Formula & Symmetry & Case & Theory & Electrical resistivity at 300 K [μΩ-cm] & experiment \\
\hline
Nb4TaCN4 & P-6m2 & - & r2SCAN meta-GGA & 23.6 & - \\
Mg2ZrLi & P4/mmm & constrained to the Mg2ZrCu lattice & DFT (PBEsol) & 22.7 & - \\
PdCu3 & P63/mmc & - & r2SCAN meta-GGA & 3.0 & - \\
Ti2CGe MAX phase & P63/mmc & +1.5% biaxial strain in the (10-10) plane, other dimensions held & DFT (PBEsol) & 18.2 & unstrained Ti2CGe (211 MAX phase, P63/mmc): resistivity = 30 μΩ cm (300 K) \\
Ti2GaC & R3m & - & r2SCAN meta-GGA & 15.1 & - \\
TaZr2Ge6 & C222 & - & DFT (PBEsol) & 18.4 & - \\
Zr2NbSi2 & P4/mbm & - & r2SCAN meta-GGA & 14.4 & - \\
AuCu3 & Pmmm & - & r2SCAN meta-GGA & 2.9 & AuCu3 (Pm-3m): resistivity = 2.9 μΩ cm (298 K, ordered, phonon part only) \\
SrMg & Pm-3m & - & r2SCAN meta-GGA & 18.3 & - \\
Cu2AgSn2 & P-3m1 & - & r2SCAN meta-GGA & 13.7 & - \\
CaMgPt2Al & I-4m2 & - & r2SCAN meta-GGA & 9.6 & - \\
ScAgCuIn & F-43m & - & DFT (PBEsol) & 17.7 & - \\
ordered Mo0.5W0.5GeSi & C2/m & - & DFT (PBEsol) & 20.0 & - \\
LaSiAl3 & I4mm & - & DFT (PBEsol) & 24.4 & - \\
Ag2Cu & P4/mmm & - & DFT (PBEsol) & 2.3 & - \\
Mg2TiRh4In & P4/mmm & - & DFT (PBEsol) & 7.0 & - \\